reaction Rh(Cp)* + H* → Rh* + CpH* on Al/Rh-terminated RhAl(110) by rev-vdW-DF2 (remark: this method puts whole depositions too far uphill) → reaction energy (each species adsorbed separately) 0.78 eV
strained Si(001)-2x1:H (+1.5% in-plane, negative for compression), reaction H* + H* → H2(g) (recombinative desorption) with one atom from each of two neighbouring top atoms that aren't dimerised (SiH-H and SiH-H), lateral cell area of 2.44 nm² by r2SCAN+rVV10 (remark: not checked against measurements) → reaction energy (to the separated products) 0.24 eV, reaction energy (to the adsorbed products, before desorption) 0.22 eV, desorption energy of the gaseous product 0.01 eV
a-SiO2 slab with 4.1 surface OH per nm², reaction O-H* + Zr(NMe2)4 → O-Zr(NMe2)3* + HNMe2 (Zr(NMe2)4 = tetrakis(dimethylamido)zirconium) at a full inhibitor layer of (dimethylamino)trimethylsilane (bound by SiMe3(NMe2) + H* → SiC3H9* + C2H7N; 2.8 per nm²), less one molecule per cell,, slab cell with a surface area of 1.45 nm² by HSE06-D3(BJ)//r2SCAN+rVV10 (remark: not checked against measurements; one patch of a glass that a learned potential made; the slab has a lower form) → reaction energy (from the separated reactants to the adsorbed products) -1.84 eV, reaction energy (from the separated reactants to the separated products) -1.04 eV
surface reaction Co(cyclo[C(CHCH3)CHCHCHCH])(ads) → Co(ads) + cyclo[C(CHCH3)CHCHCHCH](ads) on CoAl(110) (Al/Co termination) by optB88-vdW//rev-vdW-DF2 (remark: this method puts whole depositions too far uphill; the program warned about an electronic state) → reaction energy (each species adsorbed separately) 0.44 eV
CHCHCH(O)CHCCC(ads) → CCHCH(O)CHCCC(ads) + H(ads) on the Ru(10-11) surface by rev-vdW-DF2 (remark: not checked against measurements) → reaction energy (each species adsorbed separately) -0.73 eV
elementary step WOF4* + SiI3* → WOF3* + SiFI3* on Si-terminated tetragonal WSi2(112) by optB88-vdW//rev-vdW-DF2 (remark: this method puts whole depositions too far uphill) → reaction energy (each species adsorbed separately) -0.87 eV
the reaction CH3CC* → CH2CC* + H* on Si-terminated NiSi2(111) by RPBE//rev-vdW-DF2 (remark: not checked against measurements) → reaction energy (each species adsorbed separately) 0.33 eV
ZnF* → Zn* + F* on Ir(111) by RPBE//rev-vdW-DF2 (remark: this method puts whole depositions too far uphill) → reaction energy (each species adsorbed separately) 0.99 eV
bare Cu(111) slab, reaction Ru(EtCp)2 → C14H17Ru* + H* (by C-H scission; Ru(EtCp)2 = bis(ethylcyclopentadienyl)ruthenium) at a full inhibitor layer of methanethiol (bound by MeSH → CH3S* + ½ H2; 6.1 per nm²), slab cell with a surface area of 1.48 nm² by rev-vdW-DF2//r2SCAN+rVV10 (remark: not checked against measurements; a surface atom is drawn up, over an unknown barrier) → reaction energy (from the separated reactants to the adsorbed products) 0.80 eV
the reaction Al(Me-amd)(CH3)2* → Al(Me-amd)(CH3)* + CH3* on Co(0001), Me-amd: N,N'-dimethylacetamidinate by optB88-vdW//rev-vdW-DF2 (remark: this method puts whole depositions too far uphill) → reaction energy (each species adsorbed separately) -0.28 eV
amorphous HfO2 with 6.7 OH per nm², reaction Si(nBu)(OH)3 → C4H11O3Si* + H* (by O-H scission; Si(nBu)(OH)3 = butyltrihydroxysilane), 1.19 nm² cell by ωB97M-V//r2SCAN+rVV10 (remark: not checked against measurements; one patch of a glass that a learned potential made; other bonds change too; the product is barely a minimum) → reaction energy (from the separated reactants to the adsorbed products) -1.67 eV
the reaction CH3CH* + O* → CH3C* + OH* on Mo(111) by rev-vdW-DF2 (remark: not checked against measurements) → reaction energy (each species adsorbed separately) 0.00 eV
step in which adsorbed H2O and adsorbed I react to give adsorbed HI and adsorbed OH on Co/Si-terminated CoSi(100) by RPBE//rev-vdW-DF2 (remark: not checked against measurements) → reaction energy (each species adsorbed separately) 0.66 eV
AlN(0001) with three NH2 and one NH3 per four surface Al atoms, reaction N-H* + Hf(OiPr)4 → N-Hf(OiPr)3* + iPrOH (Hf(OiPr)4 = tetraisopropoxohafnium), slab cell with a surface area of 1.00 nm² by rev-vdW-DF2//r2SCAN+rVV10 (remark: not checked against measurements; the polar slab has an unscreened field) → reaction energy (from the separated reactants to the adsorbed products) -1.28 eV, reaction energy (from the separated reactants to the separated products) -0.91 eV, desorption energy of the gaseous product 0.37 eV
organosilicate glass (SiCOH) with 25% of its bridges as Si-CH2-Si (Si32C16O48H32 model), reaction Si-O + HCl → Si-Cl + H-O of one molecule with one Si-O bond, a single typical 1.63 Å bond between the attacked Si (bound to 3 O, 1 C) and the leaving O (bound to 2 Si, bond angle 140°) by PBE0-D3(BJ) on r2SCAN+rVV10 geometries (remark: the same calculation in r2SCAN+rVV10 missed its lab check on reaction energies; the glass is a bond-switching model; the attacked bond doesn't fully break) → reaction energy (from the free gas and the empty glass, negative if favourable) 1.03 eV
reaction Mo((CH3)3CN)2(N(CH3)2)* → Mo((CH3)3CN)2* + N(CH3)2* on Si-terminated Mo3Si(110) by r2SCAN+rVV10//rev-vdW-DF2 (remark: this method puts whole depositions too far uphill) → reaction energy (each species adsorbed separately) -0.50 eV
Re(0001) whose terrace holds 8.6 O atoms per nm², etch step *ReO2 + *O → ReO3(g) (the Re is an adatom, and takes O from the terrace), A = 1.05 nm² per surface cell by rev-vdW-DF2//r2SCAN+rVV10 (remark: not checked against measurements; the open-shell product is less sure) → reaction energy (to the separated products) 4.54 eV, desorption energy of the gaseous product 3.87 eV, desorption energy of the gaseous product (from its lowest adsorbed form found) 3.98 eV
borophosphosilicate glass with three B and two P to 14 Si (modelled as Si28B6P4O75), reaction Si-O + NH3 → Si-NH2 + H-O of one molecule with one Si-O bond, mean over 3 typical bonds by rev-vdW-DF2 on r2SCAN+rVV10 geometries (remark: the same calculation in r2SCAN+rVV10 missed its lab check on reaction energies; the glass is a bond-switching model) → reaction energy (from the free gas and the empty glass, negative if favourable) 0.77 eV
bare W(110) slab, reaction SiMe3(NMe2) → SiMe3* + NMe2* (SiMe3(NMe2) = (dimethylamino)trimethylsilane), slab cell with a surface area of 1.13 nm² by RPBE//r2SCAN+rVV10 (remark: not checked against measurements) → reaction energy (from the separated reactants to the adsorbed products) -0.32 eV
amorphous Si3N4 with surface densities of 4.3 NH2 and 4.3 NH per nm², reaction N-H* + HfCp(NMe2)3 → N-Hf(C5H5)(NMe2)2* + HNMe2 (HfCp(NMe2)3 = (cyclopentadienyl)tris(dimethylamido)hafnium) at a full inhibitor layer of methanesulfonic acid (bound by MeSO3H + NH2* → CH3SO3* + NH3; 3.4 per nm²), slab cell with a surface area of 1.16 nm² by rev-vdW-DF2//r2SCAN+rVV10 (remark: not checked against measurements; a spectator ligand has slipped on or left its metal; its edge-sharing tetrahedra may be unusually reactive; one patch of a glass that a learned potential made; the slab has a lower form) → reaction energy (from the separated reactants to the adsorbed products) 1.96 eV, reaction energy (from the separated reactants to the separated products) 1.98 eV
non-crystalline ZrSiO4, reaction Zr-O + H2O → Zr-OH + H-O of one molecule with one Zr-O bond, breaking one 2.02 Å bond picked to give a low-energy product, where the target Zr has 6 bonds to O and the outgoing O has 3 to Zr, the breaking one meeting the others at 92° and 159° by r2SCAN on r2SCAN+rVV10 geometries (remark: the same calculation in r2SCAN+rVV10 missed its lab check on reaction energies; a learned potential made the glass; other bonds change too; the search is unsure in glasses with a metal; the attacked bond doesn't fully break) → reaction energy (from the free gas and the empty glass, negative if favourable) -1.30 eV
transformation of surface-bound MoO(NH)Cl3 into surface-bound MoO(HCl)NCl2 on the Mo/N-terminated (001) facet of β-phase Mo2N by RPBE//rev-vdW-DF2 (remark: this method puts whole depositions too far uphill) → reaction energy (each species adsorbed separately) 1.32 eV
bare TiN(100), reaction [CH3O]* + Mo(NtBu)2(NMe2)2 → NMe2* + [CH3O]Mo(NtBu)2(NMe2) (Mo(NtBu)2(NMe2)2 = bis(tert-butylimido)bis(dimethylamido)molybdenum) at a full inhibitor layer of trimethoxy(propyl)silane (bound by Si(nPr)(OMe)3 → SiC5H13O2* + CH3O*; 1.7 per nm²), less one molecule per cell,, 1.78 nm² cell by optB88-vdW//r2SCAN+rVV10 (remark: not checked against measurements; the separated products may be too high) → reaction energy (from the separated reactants to the separated products) 0.37 eV
otherwise clean Si(001)-2×1, with its top layer of Ge, reaction PH* → P* + H* (decomposition of an adsorbed fragment; the group's H moves to a surface Ge atom that is two bonds from its site) bridging the two atoms of one dimer (Ge and Ge), 2.36 nm² cell by HSE06-D3(BJ)//r2SCAN+rVV10 (remark: not checked against measurements) → reaction energy 0.46 eV